Calculated properties

## O9 Sr1 V4 in No. 85, temperature: 600
Boltzmann equation in the hybrid HSE06 results
mean width of the phonons, as a share of their frequency, at 600 K by the Boltzmann equation in HSE06: 3.16 %
share of the lattice thermal conductivity that is tunnelling between modes at 600 K by the Boltzmann equation in HSE06: 16.73 %

## B4 Fe3 La1 O12 in No. 155, temperature: 600
Boltzmann equation in the hybrid HSE06 results
mean width of the phonons, as a share of their frequency, at 600 K by the Boltzmann equation in HSE06: 4.52 %
share of the lattice thermal conductivity that is tunnelling between modes at 600 K by the Boltzmann equation in HSE06: 36.85 %